At the r2SCAN level, Pr$_{4}$N$_{2}$Se$_{3}$ in No. 15 shows an electron effective mass of 0.86 electron masses.
According to r²SCAN+rVV10, Cs$_{2}$CaPuCl$_{6}$ in No. 225 has an electron effective mass of 0.63 electron masses.
At the r²SCAN+rVV10 level, AgSbP$_{2}$S$_{6}$ in No. 2 shows an electron effective mass of 0.50 electron masses.
According to r²SCAN+rVV10, FrCu2Cl3 in Cmcm has an electron effective mass of 0.39 electron masses.
At the r²SCAN+rVV10 level, Au$_{3}$Sb$_{2}$F$_{18}$ in No. 14 shows an electron effective mass of 17.00 electron masses.
At the r²SCAN+rVV10 level, Tl3YNp2Se6 in C2/m shows an electron effective mass of 0.53 electron masses.
According to r2SCAN, MgSiF6 in P-31c has an electron effective mass of 0.56 electron masses.
At the r2SCAN level, NaCuCdS$_{2}$ in No. 156 shows an electron effective mass of 0.20 electron masses.
At the r²SCAN+U level, Ra$_{2}$Fe$_{2}$O$_{5}$ in No. 123 shows an electron effective mass of 0.82 electron masses.
At the r²SCAN+rVV10 level, Rb$_{3}$Sc$_{3}$TiSe$_{8}$ in No. 166 shows an electron effective mass of 1.70 electron masses.
According to r²SCAN+rVV10, AgTcH2F8 in P-1 has an electron effective mass of 36.00 electron masses.
According to r²SCAN+rVV10, GdTeCl in No. 129 has an electron effective mass of 0.47 electron masses.
At the r²SCAN+U level, Mg$_{2}$TaMoO$_{6}$ in No. 146 shows an electron effective mass of 4.60 electron masses.
According to r²SCAN+rVV10, Ba$_{3}$GaAs$_{3}$ in No. 64 has an electron effective mass of 0.64 electron masses.
At the r²SCAN+rVV10 level, C$_{14}$H$_{10}$BrN$_{3}$O$_{3}$S in No. 2 shows an electron effective mass of 5.80 electron masses.
At the r²SCAN+rVV10 level, C11H8Cl2N2OZn in C2/c shows an electron effective mass of 6.10 electron masses.
According to r2SCAN, Y$_{2}$Zr$_{2}$O$_{7}$ (yttrium zirconate) in No. 4 has an electron effective mass of 4.20 electron masses.
At the r²SCAN+U level, Sr$_{2}$CrO$_{4}$ in No. 62 shows an electron effective mass of 1.20 electron masses.
According to r²SCAN+rVV10, AsHS$_{2}$ in No. 33 has an electron effective mass of 1.40 electron masses.
At the r2SCAN level, KHgAsO$_{4}$ in No. 82 shows an electron effective mass of 0.56 electron masses.
At the r2SCAN level, LaOF in F-43m shows an electron effective mass of 4.00 electron masses.
According to r2SCAN, CsH$_{2}$ in No. 12 has an electron effective mass of 1.00 electron masses.
According to r²SCAN+rVV10, KCdGeBr$_{5}$ in No. 15 has an electron effective mass of 0.64 electron masses.
At the r²SCAN+rVV10 level, NSe$_{2}$ in No. 1 shows an electron effective mass of 0.71 electron masses.
According to r²SCAN+rVV10, CaYAuTe$_{2}$Se in No. 63 has an electron effective mass of 0.44 electron masses.
According to r²SCAN+rVV10, Rb$_{2}$Zn$_{2}$SnTe$_{4}$ in No. 12 has an electron effective mass of 0.35 electron masses.
According to r²SCAN+U, FeTi$_{4}$(PO$_{4}$)$_{6}$ in No. 2 has an electron effective mass of 28.00 electron masses.
According to r2SCAN, MnIn$_{2}$AlS$_{6}$ in No. 15 has an electron effective mass of 3.80 electron masses.
According to r²SCAN+U, Ni2MnTi3(PO4)6 in R3 has an electron effective mass of 34.00 electron masses.
At the r²SCAN+rVV10 level, Pa$_{3}$IBr$_{7}$ in No. 156 shows an electron effective mass of 34.00 electron masses.
At the r2SCAN level, Cs$_{2}$TeO$_{2}$F$_{4}$ in No. 12 shows an electron effective mass of 0.94 electron masses.
According to r²SCAN+rVV10, CuAlBr3Cl in P1 has an electron effective mass of 0.37 electron masses.